Computed values

DFT (r2SCAN) gives Rb2KPuO5 (Immm, no. 71) an E_form of -2.24 eV/atom.
DFT (r2SCAN) predicts that HfVSn4 (I4/mcm, no. 140) has a free-carrier plasma frequency of 3.25 eV, an rms band velocity at the Fermi level of 4.64 ×10⁵ m/s, a ρ0 × λ of 23.3 ×10⁻¹⁶ Ω m², a lowest free-carrier plasma energy of 3.14 eV, a plasma frequency along the direction where it is highest of 3.45 eV and a best-axis ρλ of 20.5 ×10⁻¹⁶ Ω m².
r²SCAN+U+rVV10 gives MnSn2(BO3)2 (C2/m, no. 12) an electron effective mass m* of 0.48 m_0.
DFT (r2SCAN) predicts that MnCoAl12 (Amm2) has an elastic shear modulus of 63.5 GPa, a modulus of elasticity of 159 GPa, a Poisson's ratio ν of 0.25, a density of 3.50 g/cm³, a bulk modulus −V(∂P/∂V) of 107 GPa and an elastic anisotropy (universal index) of 0.44.
DFT (r2SCAN) gives NaGaNb(PO4)3 (R3c, no. 161) a modulus of the gallium nuclear quadrupole coupling e²Qq/h of 0.783 MHz, a highest zero-field quadrupole resonance frequency of the Ga nuclei of 0.391 MHz, a zz component of the Nb electric-field-gradient tensor in its principal axis system of -0.34 ×10²¹ V/m², a Nb-site field-gradient asymmetry parameter of 0.00, a modulus of the niobium nuclear quadrupole coupling e²Qq/h of 2.65 MHz and a highest zero-field quadrupole resonance frequency of the Nb nuclei of 0.442 MHz.
r²SCAN+U+rVV10 shifted to the HSE06 gap gives FeHfCl6 (C2/c, no. 15) a long-wavelength refractive index of 1.90, a high-frequency dielectric constant of 3.62, a refractive index n (λ = 589 nm) of 1.95, an optical anisotropy Δn in the long-wavelength limit of 0.036, a 589 nm birefringence of 0.043 and an Abbe number Vd of 26.
r²SCAN+rVV10 shifted to the HSE06 gap predicts that ordered Mg0.5Cd0.5Se (P3m1, no. 156) has a long-wavelength refractive index of 2.26, a high-frequency dielectric constant of 5.12, a refractive index n (λ = 589 nm) of 2.43, an optical anisotropy Δn in the long-wavelength limit of 0.013, a 589 nm birefringence of 0.009 and an absorption threshold for vertical transitions at α = 1 μm⁻¹ of 2.40 eV.
DFT (r2SCAN) gives ScHfCo2 (P4/mmm, no. 123) a ρλ product along the least favorable axis of 13.2 ×10⁻¹⁶ Ω m² and a degree of transport spin polarisation of 71 %.
DFT (r2SCAN) gives Mg4Zn3Ga4 (P2/m, no. 10) an E_form of -0.09 eV/atom.
DFT (r2SCAN) gives Zr2NiRuSb2 (I-42d, no. 122) an average Bader volume of Zr of 14.9 Å^3, an average Bader volume of Ni of 16.4 Å^3, an average Bader volume of Ru of 21.4 Å^3 and an average Bader volume of Sb of 26.1 Å^3.
DFT (r2SCAN) gives BaLa3Ru (C2/m, no. 12) an imaginary dielectric function ε2 (interband only) at 0.5 eV of 63, an imaginary dielectric function ε2 (interband only) at 0.75 eV of 44, an imaginary dielectric function ε2 (interband only) at 1 eV of 33, an imaginary dielectric function ε2 (interband only) at 1.25 eV of 23, an imaginary dielectric function ε2 (interband only) at 1.5 eV of 20 and an imaginary dielectric function ε2 (interband only) at 2 eV of 17.
DFT (r2SCAN) predicts that Ta4W3Ir (Pmmm) has an imaginary dielectric function ε2 (interband only) at 0.5 eV of 69, an imaginary dielectric function ε2 (interband only) at 0.75 eV of 46, an imaginary dielectric function ε2 (interband only) at 1 eV of 43, an imaginary dielectric function ε2 (interband only) at 1.25 eV of 41, an imaginary dielectric function ε2 (interband only) at 1.5 eV of 36 and an imaginary dielectric function ε2 (interband only) at 2 eV of 27.